Simulation summary

reaction MoH2Cp2* → MoH2(Cp)* + (Cp)* on Si-terminated hexagonal MoSi2(10-11) | optB88-vdW//rev-vdW-DF2 (remark: the same calculation in rev-vdW-DF2 missed its lab check; DFT didn't follow the whole path) | activation barrier relative to the adsorbed reactant: 1.22 eV | apparent activation barrier, referenced to the gas-phase reactant: -0.13 eV
the reaction CH3N(CH3)CHO* → CH3N(CH)CH3* + O* on Cu(111) | optB88-vdW//rev-vdW-DF2 (remark: the same calculation in rev-vdW-DF2 missed its lab check) | activation barrier relative to the adsorbed reactant: 1.75 eV | apparent activation barrier, referenced to the gas-phase reactant: 1.00 eV
IrH(PF3)2(ads) → Ir(PF3)2(ads) + H(ads) on IrAl(110) with mixed Al/Ir termination | optB88-vdW//rev-vdW-DF2 (remark: the same calculation in rev-vdW-DF2 missed its lab check) | activation barrier relative to the adsorbed reactant: 0.04 eV
SiHCl(ads) → SiCl(ads) + H(ads) on Ti5Si3(0001) with mixed Si/Ti termination | RPBE//rev-vdW-DF2 (remark: the program warned about an electronic state; its magnetic state may differ from rev-vdW-DF2's; the barrier may be too low, as DFT didn't follow the whole path) | activation barrier relative to the adsorbed reactant: 0.79 eV